Calculated properties

| Formula | System | Functional | Remark | Result |
|---|---|---|---|---|
| a Si dangling bond (backed by three N) near the interface of Si3N4 on the polar faces of GaN | 1.0 Å into the amorphous Si3N4 from interface 2, the N face, (000-1), of GaN against Si3N4, total charge 0, reaction: Si• + HF → Si-F + H | LC-ωPBE | one path at one site in one model; the released atom ends up bonded, not free; not checked against measurements | ΔE_IS vs. DB⁰ + HF(g) -0.16 eV; relative energy of the transition state (zero: separated neutral dangling bond and HF gas molecule) 0.11 eV; reaction energy for infinitely separated reactants and products -0.84 eV |
| Si DB with three O nearest neighbours near the Si(001)/SiO₂ interface (model #3) | 3.6 Å into the amorphous SiO2 from interface 2, total charge 0, reaction: Si• + HF → Si-F + H | HSE | one path at one site in one model; the released atom ends up bonded, not free; not checked against measurements | ΔE_IS vs. DB⁰ + HF(g) -0.33 eV; reaction energy for infinitely separated reactants and products -0.99 eV |
| Si dangling bond with mixed Ge/O/Si backbonding near the interface of a HfO₂/SiO₂ stack on Si₀.₅Ge₀.₅(001) pseudomorphic to Si | 0.7 Å into the Si0.5Ge0.5 from interface 1, the upper (001) face of Si0.5Ge0.5 against SiO2, total charge 0, reaction: Si• + HF → Si-F + H | HSE | one path at one site in one model; the released atom ends up bonded, not free; an end point may not be fully relaxed; not checked against measurements | ΔE_IS vs. DB⁰ + HF(g) -0.02 eV; relative energy of the transition state (zero: separated neutral dangling bond and HF gas molecule) 1.01 eV; FS energy referenced to the separated reactants, neutral dangling bond and gas-phase HF -0.65 eV; reaction energy for infinitely separated reactants and products -0.03 eV |
| a Ga dangling bond (backed by three N) near the interface of Al2O3 on Al0.25Ga0.75N(0001) | 0.9 Å into the Al0.25Ga0.75N from interface 1, the Ga face, (0001), of Al0.25Ga0.75N against Al2O3, total charge 0, reaction: Ga• + HF → Ga-F + H | r²SCAN | one path at one site in one model; the released atom ends up bonded, not free; the reactants have a lower arrangement; not checked against measurements | ΔE_IS vs. DB⁰ + HF(g) 0.26 eV |
| Ge dangling bond backed by two O and one Ge near the GeO₂/Ge(001) interface (model 2) | 1.1 Å into the amorphous GeO2 from interface 1, total charge 0, reaction: Ge• + HF → Ge-F + H | r²SCAN | one path at one site in one model; an end point may not be fully relaxed; the path dips below its start; not checked against measurements | ΔE_IS vs. DB⁰ + HF(g) -0.25 eV |
| near-interface Si dangling bond with two Si and one O back-bonds at SiO₂ on Si-strained Si₀.₇₅Ge₀.₂₅(001) | 0.7 Å into the Si0.75Ge0.25 from interface 2, total charge 0, reaction: Si• + HF → Si-F + H | r2SCAN+rVV10 | one path at one site in one model; the released atom ends up bonded, not free; not checked against measurements | ΔE_IS vs. DB⁰ + HF(g) 0.11 eV; relative energy of the transition state (zero: separated neutral dangling bond and HF gas molecule) 0.87 eV; FS energy referenced to the separated reactants, neutral dangling bond and gas-phase HF -0.80 eV; reaction energy for infinitely separated reactants and products 0.08 eV |
| Ge dangling bond with mixed back-bonding (two Si, one Ge) near SiO₂-covered relaxed Si₀.₅Ge₀.₅(001) | 0.9 Å into the Si0.5Ge0.5 from interface 1, total charge 0, reaction: Ge• + HF → Ge-F + H | RPBE | one path at one site in one model; the released atom ends up bonded, not free; not checked against measurements | ΔE_IS vs. DB⁰ + HF(g) 0.17 eV; relative energy of the transition state (zero: separated neutral dangling bond and HF gas molecule) 1.32 eV; reaction energy for infinitely separated reactants and products 1.30 eV |
| gallium dangling bond back-bonded to three arsenic atoms near the interface of HfO₂ with the (110) surface of GaAs | 1.0 Å into the GaAs from interface 2, the lower (110) face of GaAs against HfO2, total charge 0, reaction: Ga• + HF → Ga-F + H | RPBE | one path at one site in one model; the released atom ends up bonded, not free; not checked against measurements | ΔE_IS vs. DB⁰ + HF(g) 0.62 eV; FS energy referenced to the separated reactants, neutral dangling bond and gas-phase HF 0.04 eV; reaction energy for infinitely separated reactants and products 1.02 eV |
| near-interface As dangling bond with two As-Ga back bonds in Al₂O₃/As-terminated GaAs(001) | 0.7 Å into the GaAs from interface 1, the upper As-terminated (001) face of GaAs against Al2O3, total charge 0, reaction: among the atoms of As• + HF, a step that breaks As-As, O-Al and F-H and forms As-H, As-As and Al-F | r²SCAN | one path at one site in one model; may include a change elsewhere in the stack; the start was held apart, and is no minimum; not checked against measurements | ΔE_IS vs. DB⁰ + HF(g) -0.28 eV |
| undercoordinated Si atom with three Si neighbours near the interface of a HfO₂/SiO₂ stack on Si(001) | 0.6 Å into the Si from interface 4, the lower (001) face of Si against SiO2, total charge 0, reaction: Si• + HF → Si-F + H | HISS | one path at one site in one model; the released atom ends up bonded, not free; the reactants have a lower arrangement; not checked against measurements | ΔE_IS vs. DB⁰ + HF(g) -0.09 eV |
| Ge dangling bond back-bonded to three Ge atoms near the SiO₂/Ge(001) interface | 0.7 Å into the Ge from interface 1, total charge 0, reaction: Ge• + HF → Ge-F + H | RPBE | one path at one site in one model; the released atom ends up bonded, not free; an end point may not be fully relaxed; not checked against measurements | ΔE_IS vs. DB⁰ + HF(g) 0.17 eV; relative energy of the transition state (zero: separated neutral dangling bond and HF gas molecule) 1.91 eV; FS energy referenced to the separated reactants, neutral dangling bond and gas-phase HF 0.87 eV; reaction energy for infinitely separated reactants and products 1.68 eV |
| gallium dangling bond back-bonded to three nitrogen atoms near the interface of Al₂SiO₅ with the (0001) surface of GaN | 0.9 Å into the GaN from interface 1, the Ga face, (0001), of GaN against Al2SiO5, total charge 0, reaction: Ga• + HF → Ga-F + H | RPBE | one path at one site in one model; the start is hardly a minimum; not checked against measurements | ΔE_IS vs. DB⁰ + HF(g) 2.00 eV |
| Si dangling bond with mixed Ge/O/Si backbonding near the interface of a HfO₂/SiO₂ stack on Si₀.₇₅Ge₀.₂₅(001) pseudomorphic to Si | 0.6 Å into the Si0.75Ge0.25 from interface 1, the upper (001) face of Si0.75Ge0.25 against SiO2, total charge 0, reaction: Si• + HF → Si-F + H | r2SCAN+rVV10 | one path at one site in one model; the released atom ends up bonded, not free; the reactants have a lower arrangement; not checked against measurements | ΔE_IS vs. DB⁰ + HF(g) -0.36 eV |
| Si₄O₅N₂ on (001) silicon | Si dangling bond (backed by three Si, a centre of the Pb family) near the interface, 0.9 Å into the Si from interface 1, total charge 0, reaction: Si• + HF → Si-F + H | r²SCAN | one path at one site in one model; the released atom ends up bonded, not free; not checked against measurements | ΔE_IS vs. DB⁰ + HF(g) 0.47 eV; FS energy referenced to the separated reactants, neutral dangling bond and gas-phase HF -0.18 eV; reaction energy for infinitely separated reactants and products 0.72 eV |
| near-interface As dangling bond backed by Al, Ga and In (one each) in an Al2O3 on As-terminated In0.5Ga0.5As(001) stack | 1.1 Å into the In0.5Ga0.5As from interface 1, the upper As-terminated (001) face of In0.5Ga0.5As against Al2O3, total charge 0, reaction: among the atoms of As• + HF, a step that breaks F-H and forms As-H | r2SCAN+rVV10 | one path at one site in one model; not checked against measurements | ΔE_IS vs. DB⁰ + HF(g) -0.16 eV; FS energy referenced to the separated reactants, neutral dangling bond and gas-phase HF -0.86 eV; reaction energy for infinitely separated reactants and products 0.32 eV |
| trivalent carbon defect bonded to three silicon atoms near the interface of SiO₂ on the polar faces of 4H-SiC | 0.8 Å into the 4H-SiC from interface 2, the C face, (000-1), of 4H-SiC against SiO2, total charge 0, reaction: C• + HF → C-F + H | LC-ωPBE | one path at one site in one model; not checked against measurements | ΔE_IS vs. DB⁰ + HF(g) -0.13 eV; relative energy of the transition state (zero: separated neutral dangling bond and HF gas molecule) 3.46 eV; FS energy referenced to the separated reactants, neutral dangling bond and gas-phase HF 2.37 eV; reaction energy for infinitely separated reactants and products 2.32 eV |